{"compound": "Th6AsSe2S3", "space_group": "C2/m, no. 12", "method": "r²SCAN", "interband ε2 (3 eV)": 3.1, "interband ε2 (5 eV)": 5.2}
{"compound": "KSn2I6", "space_group": "C2/m, no. 12", "method": "r2SCAN+rVV10", "field gradient Vzz (K) [×10²¹ V/m²]": 1.12, "field gradient's asymmetry (K)": 0.08, "quadrupole coupling size (K) [MHz]": 1.64, "highest NQR line (K) [MHz]": 0.821, "field gradient Vzz (Sn) [×10²¹ V/m²]": -4.22, "field gradient's asymmetry (Sn)": 0.37}
{"compound": "Mg2PtAl6", "space_group": "P-3m1", "method": "r²SCAN", "interband ε2 (0.5 eV)": 97, "interband ε2 (0.75 eV)": 54, "interband ε2 (1 eV)": 52, "interband ε2 (1.25 eV)": 41, "interband ε2 (1.5 eV)": 37, "interband ε2 (2 eV)": 31}
{"compound": "Li2RuO4", "space_group": "P4122, no. 91", "method": "HSE06", "calculated least direct gap [eV]": 0.53}
{"compound": "SrNb10SiO19", "space_group": "P63, no. 173", "method": "r²SCAN", "mean electron mass [electron masses]": 9.40}
{"compound": "Zr5Bi3S", "space_group": "P63/mcm", "method": "r²SCAN", "field gradient Vzz (Bi) [×10²¹ V/m²]": 35.8, "field gradient's asymmetry (Bi)": 0.34, "quadrupole coupling size (Bi) [MHz]": 365, "highest NQR line (Bi) [MHz]": 60.3, "field gradient Vzz (S) [×10²¹ V/m²]": -2.24, "field gradient's asymmetry (S)": 0.00}
{"compound": "C9H12N4O3", "space_group": "P-1, no. 2", "method": "r2SCAN+rVV10", "volume [Å³ per atom]": 8.8}
{"compound": "Sr3CuSb2O9", "space_group": "C2/m, no. 12", "method": "r²SCAN", "net moment [μB per atom]": 0.00}
{"compound": "Mg2Cd2TeSe3", "space_group": "C2", "method": "HSE06", "calculated least direct gap [eV]": 2.38, "calculated band gap with spin-orbit coupling [eV]": 2.21, "calculated least direct gap with spin-orbit coupling [eV]": 2.21}
{"compound": "Nb2V3Cr", "space_group": "R-3m, no. 166", "method": "r²SCAN", "electrons per atom (filled shells, Nb 4d)": 4.2, "band centre from the Fermi level (filled shells, Nb 4d) [eV]": -1.60, "electrons per atom (filled shells, V 3d)": 3.9, "band centre from the Fermi level (filled shells, V 3d) [eV]": -1.34, "electrons per atom (filled shells, Cr 3d)": 5.2, "band centre from the Fermi level (filled shells, Cr 3d) [eV]": -1.39}
{"compound": "Th2OsAg", "space_group": "P21/m, no. 11", "method": "r²SCAN", "resistivity times mean free path along worst axis [×10⁻¹⁶ Ω m²]": 18.7}
{"compound": "Sr2Nb2O7", "space_group": "Cmc21, no. 36", "method": "r²SCAN", "gap slope with pressure [meV/GPa]": 7.8, "calculated gap slope with log volume [eV]": -0.78, "hydrostatic bulk modulus [GPa]": 99.5}
{"compound": "FePd6In", "space_group": "P4/mmm, no. 123", "method": "r²SCAN", "states at the Fermi level [per eV per atom]": 0.58}
{"compound": "V(C4O4)(OH)·3H2O", "space_group": "P-1, no. 2", "method": "r2SCAN+U+rVV10", "mean spins with what they induce (V) [μB]": 2}
{"compound": "Hg6Cr2O9", "space_group": "P212121, no. 19", "method": "r2SCAN+U", "energy of formation [eV per atom]": -1.03}
{"compound": "Y2Ag3SnTe6", "space_group": "C2/m, no. 12", "method": "r2SCAN+rVV10", "mean Bader charge (Ag) [e]": 0.25, "mean Bader charge (Y) [e]": 1.84, "mean Bader charge (Sn) [e]": 0.77, "mean Bader charge (Te) [e]": -0.87}
{"compound": "BiMgSc2O6", "space_group": "R3", "method": "r²SCAN", "distance to the next valence band of its spin [eV]": 1.27}
{"compound": "Sr2Ta2O7", "space_group": "Fd-3m, no. 227", "method": "r²SCAN", "energy above hull [meV/atom]": 56, "cohesive energy [eV/atom]": 6.85, "density [g/cm³]": 7.16, "formation energy with spin-orbit coupling [eV/atom]": -3.271}
{"compound": "Cs2U3S8", "space_group": "C2/m, no. 12", "method": "r2SCAN+rVV10", "net moment [μB per atom]": 0.15}
{"compound": "Li3B5O8(OH)2", "space_group": "P41212, no. 92", "method": "r²SCAN", "energy above hull [meV/atom]": 0.0, "cohesive energy [eV/atom]": 5.80, "density [g/cm³]": 2.33}
{"compound": "RbCeFeS3", "space_group": "Cmcm, no. 63", "method": "r2SCAN+rVV10", "site moments (Ce) [μB]": -0.77, "site moments (Fe) [μB]": 3.22}
{"compound": "LaIn4", "space_group": "Imma, no. 74", "method": "r²SCAN", "permittivity at 633 nm (ε1)": -17, "permittivity at 633 nm (ε2)": 24}
{"compound": "La4ZnIn2", "space_group": "R-3m, no. 166", "method": "r²SCAN", "log moment slope with log volume": 2.03, "hydrostatic bulk modulus [GPa]": 39.8}
{"compound": "Ca2ThNpN4", "space_group": "P2/m, no. 10", "method": "r²SCAN", "calculated least direct gap [eV]": 0.31}